DFT results

crystal, space group, system, experiment, method, calculated band gap E_g [eV]
Sr2TaNbN2O4, I4, -, -, HSE06, 2.8
MnCrB4, P6/mmm, -, -, HSEsol, 0.0
InGa3Al4N8, P3m1, +1.5% uniaxial strain along [0001], -, GLLB-SC, 2.4
ZnI2, R-3m, -, ZnI2 (I41/acd): band gap 4.75 eV, HISS, 3.0
TaSnSi6C4Ge4, Amm2, -, -, GFN1-xTB (tight binding), 0.0
ordered MgS0.25Se0.75, Amm2, +3.6% biaxial strain in the (001) plane, -, mTASK, 5.4
Ir2Ga5, C2/c, -, -, HSE12s, 0.0
VPt2S6, R-3, no spin, -, rVV10, 0.0
ZrTiVS6, Cm, -, -, PBEsol+DMFT, 0.0
Hf3ZrBi2P2, P3m1, -, -, HSE06, 0.0
La2Pd2Tl, P4/mbm, at 1.5 GPa, -, r2SCAN, 0.0
Nb6GaBi, Pm-3, -, -, r2SCAN, 0.0